Calculated properties

## the gas-phase protolysis Nb(NH2)3F2 + NH3 → Nb(NH2)4F + HF
collision-limit rate theory on r²SCAN-D4//ωB97X-D3(BJ) results
remark: the same calculation in ωB97M-V missed its lab check on rates; no saddle was found, and the real rate may be far lower
log10 of an upper bound on the high-pressure-limit rate coefficient in cm³ molecule⁻¹ s⁻¹ at 100 °C: -24.6
log10 of an upper bound on the high-pressure-limit rate coefficient in cm³ molecule⁻¹ s⁻¹ at 200 °C: -21.3
log10 of an upper bound on the high-pressure-limit rate coefficient in cm³ molecule⁻¹ s⁻¹ at 300 °C: -19.2
log10 of an upper bound on the high-pressure-limit rate coefficient in cm³ molecule⁻¹ s⁻¹ at 400 °C: -17.7

## gas-phase Ir(hfac)(CO) + HI oxidative addition yielding IrH(hfac)I(CO), hfac: hexafluoroacetylacetonate
collision theory for hard spheres 5 Å across results
remark: not checked against measurements; no saddle was found, and the real rate may be far lower; may be far slower at low pressure
log10 of an upper bound on the high-pressure-limit rate coefficient in cm³ molecule⁻¹ s⁻¹ at 100 °C: -9.7
log10 of an upper bound on the high-pressure-limit rate coefficient in cm³ molecule⁻¹ s⁻¹ at 200 °C: -9.6
log10 of an upper bound on the high-pressure-limit rate coefficient in cm³ molecule⁻¹ s⁻¹ at 300 °C: -9.6
log10 of an upper bound on the high-pressure-limit rate coefficient in cm³ molecule⁻¹ s⁻¹ at 400 °C: -9.5

## abstraction reaction Al(C₂H₅)₃ + Br → Al(CH₃CH)(C₂H₅)₂ + HBr in the gas phase
collision-limit rate theory on CCSD(T)//ωB97X-D3(BJ) results
remark: this method's rates of abstraction were about tenfold off measurements; no saddle was found, and the real rate may be far lower; the pair may be trapped as a complex
log10 of an upper bound on the high-pressure-limit rate coefficient in cm³ molecule⁻¹ s⁻¹ at 100 °C: -10.6
log10 of an upper bound on the high-pressure-limit rate coefficient in cm³ molecule⁻¹ s⁻¹ at 200 °C: -10.0
log10 of an upper bound on the high-pressure-limit rate coefficient in cm³ molecule⁻¹ s⁻¹ at 300 °C: -9.7
log10 of an upper bound on the high-pressure-limit rate coefficient in cm³ molecule⁻¹ s⁻¹ at 400 °C: -9.6

## the gas-phase ligand exchange TaH3Br2 + BH3 → TaH4Br + BH2Br
collision-limit rate theory on ωB97M-V//ωB97X-D3(BJ) results
remark: not checked against measurements; no saddle was found, and the real rate may be far lower; the pair may be trapped as a complex
log10 of an upper bound on the high-pressure-limit rate coefficient in cm³ molecule⁻¹ s⁻¹ at 100 °C: -24.1
log10 of an upper bound on the high-pressure-limit rate coefficient in cm³ molecule⁻¹ s⁻¹ at 200 °C: -20.7
log10 of an upper bound on the high-pressure-limit rate coefficient in cm³ molecule⁻¹ s⁻¹ at 300 °C: -18.5
log10 of an upper bound on the high-pressure-limit rate coefficient in cm³ molecule⁻¹ s⁻¹ at 400 °C: -16.9

## protolysis reaction ScBr₃(g) + (CH₃)₂NNH₂(g) → Sc(CH₃N(CH₃)NH)Br₂(g) + HBr(g)
collision-limit rate theory on r²SCAN-D4//ωB97X-D3(BJ) results
remark: the same calculation in ωB97M-V missed its lab check on rates; no saddle was found, and the real rate may be far lower; the pair may be trapped as a complex
log10 of an upper bound on the high-pressure-limit rate coefficient in cm³ molecule⁻¹ s⁻¹ at 100 °C: -12.2
log10 of an upper bound on the high-pressure-limit rate coefficient in cm³ molecule⁻¹ s⁻¹ at 200 °C: -11.9
log10 of an upper bound on the high-pressure-limit rate coefficient in cm³ molecule⁻¹ s⁻¹ at 300 °C: -11.6
log10 of an upper bound on the high-pressure-limit rate coefficient in cm³ molecule⁻¹ s⁻¹ at 400 °C: -11.4

## protonolysis reaction TaH₃I₂(g) + H₂(g) → TaH₄I(g) + HI(g)
collision-limit rate theory on r²SCAN-D4//ωB97X-D3(BJ) results
remark: the same calculation in ωB97M-V missed its lab check on rates; no saddle was found, and the real rate may be far lower
log10 of an upper bound on the high-pressure-limit rate coefficient in cm³ molecule⁻¹ s⁻¹ at 100 °C: -34.7
log10 of an upper bound on the high-pressure-limit rate coefficient in cm³ molecule⁻¹ s⁻¹ at 200 °C: -29.1
log10 of an upper bound on the high-pressure-limit rate coefficient in cm³ molecule⁻¹ s⁻¹ at 300 °C: -25.4
log10 of an upper bound on the high-pressure-limit rate coefficient in cm³ molecule⁻¹ s⁻¹ at 400 °C: -22.8

## vapor-phase conversion of Ga(C₂H₅)₂F and Zn(C₂H₅)₂ into Ga(C₂H₅)₃ and Zn(C₂H₅)F by exchange of ligands
collision-limit rate theory on CCSD(T)//ωB97X-D3(BJ) results
remark: not checked against measurements; no saddle was found, and the real rate may be far lower
log10 of an upper bound on the high-pressure-limit rate coefficient in cm³ molecule⁻¹ s⁻¹ at 100 °C: -12.2
log10 of an upper bound on the high-pressure-limit rate coefficient in cm³ molecule⁻¹ s⁻¹ at 200 °C: -11.7
log10 of an upper bound on the high-pressure-limit rate coefficient in cm³ molecule⁻¹ s⁻¹ at 300 °C: -11.4
log10 of an upper bound on the high-pressure-limit rate coefficient in cm³ molecule⁻¹ s⁻¹ at 400 °C: -11.1

## vapor-phase conversion of AlH(CH₃)Cl and BH₃ into AlH₂Cl and BH₂CH₃ by exchange of ligands
collision-limit rate theory on CCSD(T)//ωB97X-D3(BJ) results
remark: not checked against measurements; no saddle was found, and the real rate may be far lower; the pair may be trapped as a complex
log10 of an upper bound on the high-pressure-limit rate coefficient in cm³ molecule⁻¹ s⁻¹ at 100 °C: -9.3
log10 of an upper bound on the high-pressure-limit rate coefficient in cm³ molecule⁻¹ s⁻¹ at 200 °C: -9.2
log10 of an upper bound on the high-pressure-limit rate coefficient in cm³ molecule⁻¹ s⁻¹ at 300 °C: -9.2
log10 of an upper bound on the high-pressure-limit rate coefficient in cm³ molecule⁻¹ s⁻¹ at 400 °C: -9.2

## protonolysis reaction Sc(NH₂)₂Br(g) + NH₃(g) → Sc(NH₂)₃(g) + HBr(g)
collision-limit rate theory on ωB97M-V//ωB97X-D3(BJ) results
remark: this method missed its lab check on rates; no saddle was found, and the real rate may be far lower; the pair may be trapped as a complex
log10 of an upper bound on the high-pressure-limit rate coefficient in cm³ molecule⁻¹ s⁻¹ at 100 °C: -27.2
log10 of an upper bound on the high-pressure-limit rate coefficient in cm³ molecule⁻¹ s⁻¹ at 200 °C: -23.4
log10 of an upper bound on the high-pressure-limit rate coefficient in cm³ molecule⁻¹ s⁻¹ at 300 °C: -20.9
log10 of an upper bound on the high-pressure-limit rate coefficient in cm³ molecule⁻¹ s⁻¹ at 400 °C: -19.1

## the gas-phase oxidative addition RhH(PF3)3 + SiH2Cl2 → RhH2(SiHCl2)(PF3)3
collision-limit rate theory on r²SCAN-D4//ωB97X-D3(BJ) results
remark: the same calculation in ωB97M-V missed its lab check on rates; no saddle was found, and the real rate may be far lower; may be far slower at low pressure
log10 of an upper bound on the high-pressure-limit rate coefficient in cm³ molecule⁻¹ s⁻¹ at 100 °C: -9.6
log10 of an upper bound on the high-pressure-limit rate coefficient in cm³ molecule⁻¹ s⁻¹ at 200 °C: -9.6
log10 of an upper bound on the high-pressure-limit rate coefficient in cm³ molecule⁻¹ s⁻¹ at 300 °C: -9.5
log10 of an upper bound on the high-pressure-limit rate coefficient in cm³ molecule⁻¹ s⁻¹ at 400 °C: -9.5

## protolysis reaction IrCl(CO)₃(g) + (CH₃)₂NNH₂(g) → Ir(CH₃N(CH₃)NH)(CO)₃(g) + HCl(g)
collision-limit rate theory on ωB97M-V//ωB97X-D3(BJ) results
remark: this method missed its lab check on rates; no saddle was found, and the real rate may be far lower
log10 of an upper bound on the high-pressure-limit rate coefficient in cm³ molecule⁻¹ s⁻¹ at 100 °C: -21.9
log10 of an upper bound on the high-pressure-limit rate coefficient in cm³ molecule⁻¹ s⁻¹ at 200 °C: -19.6
log10 of an upper bound on the high-pressure-limit rate coefficient in cm³ molecule⁻¹ s⁻¹ at 300 °C: -18.1
log10 of an upper bound on the high-pressure-limit rate coefficient in cm³ molecule⁻¹ s⁻¹ at 400 °C: -17.0

## protonolysis reaction YCl₃(g) + N₂H₄(g) → Y(NH₂NH)Cl₂(g) + HCl(g)
collision-limit rate theory on ωB97M-V//ωB97X-D3(BJ) results
remark: this method missed its lab check on rates; no saddle was found, and the real rate may be far lower; the pair may be trapped as a complex
log10 of an upper bound on the high-pressure-limit rate coefficient in cm³ molecule⁻¹ s⁻¹ at 100 °C: -16.3
log10 of an upper bound on the high-pressure-limit rate coefficient in cm³ molecule⁻¹ s⁻¹ at 200 °C: -14.9
log10 of an upper bound on the high-pressure-limit rate coefficient in cm³ molecule⁻¹ s⁻¹ at 300 °C: -14.0
log10 of an upper bound on the high-pressure-limit rate coefficient in cm³ molecule⁻¹ s⁻¹ at 400 °C: -13.3

## the gas-phase ligand exchange Sc(CH3)2Cl + Al(CH3)3 → Sc(CH3)3 + Al(CH3)2Cl
collision-limit rate theory on PBE0-D3(BJ)//ωB97X-D3(BJ) results
remark: not checked against measurements; no saddle was found, and the real rate may be far lower; the pair may be trapped as a complex
log10 of an upper bound on the high-pressure-limit rate coefficient in cm³ molecule⁻¹ s⁻¹ at 100 °C: -18.1
log10 of an upper bound on the high-pressure-limit rate coefficient in cm³ molecule⁻¹ s⁻¹ at 200 °C: -16.0
log10 of an upper bound on the high-pressure-limit rate coefficient in cm³ molecule⁻¹ s⁻¹ at 300 °C: -14.7
log10 of an upper bound on the high-pressure-limit rate coefficient in cm³ molecule⁻¹ s⁻¹ at 400 °C: -13.7

## protonolysis reaction Ru(OH)Cl(CO)₃(g) + H₂O(g) → Ru(OH)₂(CO)₃(g) + HCl(g)
collision-limit rate theory on PW6B95-D3(BJ)//ωB97X-D3(BJ) results
remark: the same calculation in ωB97M-V missed its lab check on rates; no saddle was found, and the real rate may be far lower
log10 of an upper bound on the high-pressure-limit rate coefficient in cm³ molecule⁻¹ s⁻¹ at 100 °C: -22.0
log10 of an upper bound on the high-pressure-limit rate coefficient in cm³ molecule⁻¹ s⁻¹ at 200 °C: -19.3
log10 of an upper bound on the high-pressure-limit rate coefficient in cm³ molecule⁻¹ s⁻¹ at 300 °C: -17.5
log10 of an upper bound on the high-pressure-limit rate coefficient in cm³ molecule⁻¹ s⁻¹ at 400 °C: -16.2

## protonolysis reaction Rh(NH₂)Cl₂(g) + NH₃(g) → Rh(NH₂)₂Cl(g) + HCl(g)
collision-limit rate theory on ωB97M-V//ωB97X-D3(BJ) results
remark: this method missed its lab check on rates; no saddle was found, and the real rate may be far lower; needs a change of spin, so may be far slower; the pair may be trapped as a complex; a second search found a slower path, over a saddle
log₁₀ k∞ at 100 °C (upper limit, singlet PES, k∞ in cm³ molec⁻¹ s⁻¹): -16.5
log₁₀ k∞ at 200 °C (upper limit, singlet PES, k∞ in cm³ molec⁻¹ s⁻¹): -15.1
log₁₀ k∞ at 300 °C (upper limit, singlet PES, k∞ in cm³ molec⁻¹ s⁻¹): -14.2
log₁₀ k∞ at 400 °C (upper limit, singlet PES, k∞ in cm³ molec⁻¹ s⁻¹): -13.6

## gas-phase ligand exchange Cu(iPr-amd) + AlI₃ → CuI + Al(iPr-amd)I2, iPr-amd: N,N'-diisopropylacetamidinate
collision theory for hard spheres 5 Å across results
remark: not checked against measurements; no saddle was found, and the real rate may be far lower; one step's saddle wasn't found in DFT; the pair may be trapped as a complex
log10 of an upper bound on the high-pressure-limit rate coefficient in cm³ molecule⁻¹ s⁻¹ at 100 °C: -9.7
log10 of an upper bound on the high-pressure-limit rate coefficient in cm³ molecule⁻¹ s⁻¹ at 200 °C: -9.7
log10 of an upper bound on the high-pressure-limit rate coefficient in cm³ molecule⁻¹ s⁻¹ at 300 °C: -9.6
log10 of an upper bound on the high-pressure-limit rate coefficient in cm³ molecule⁻¹ s⁻¹ at 400 °C: -9.6

## gas-phase ligand exchange ZnCl2 + Al(N(CH3)2)3 → Zn(N(CH3)2)Cl + Al(N(CH3)2)2Cl
collision-limit rate theory on PBE0-D3(BJ)//ωB97X-D3(BJ) results
remark: not checked against measurements; no saddle was found, and the real rate may be far lower; the pair may be trapped as a complex
log10 of an upper bound on the high-pressure-limit rate coefficient in cm³ molecule⁻¹ s⁻¹ at 100 °C: -11.9
log10 of an upper bound on the high-pressure-limit rate coefficient in cm³ molecule⁻¹ s⁻¹ at 200 °C: -11.0
log10 of an upper bound on the high-pressure-limit rate coefficient in cm³ molecule⁻¹ s⁻¹ at 300 °C: -10.4
log10 of an upper bound on the high-pressure-limit rate coefficient in cm³ molecule⁻¹ s⁻¹ at 400 °C: -10.0

## protonolysis reaction TiH₂I₂(g) + H₂(g) → TiH₃I(g) + HI(g)
collision-limit rate theory on ωB97M-V//ωB97X-D3(BJ) results
remark: this method missed its lab check on rates; no saddle was found, and the real rate may be far lower
log10 of an upper bound on the high-pressure-limit rate coefficient in cm³ molecule⁻¹ s⁻¹ at 100 °C: -32.6
log10 of an upper bound on the high-pressure-limit rate coefficient in cm³ molecule⁻¹ s⁻¹ at 200 °C: -27.4
log10 of an upper bound on the high-pressure-limit rate coefficient in cm³ molecule⁻¹ s⁻¹ at 300 °C: -24.0
log10 of an upper bound on the high-pressure-limit rate coefficient in cm³ molecule⁻¹ s⁻¹ at 400 °C: -21.7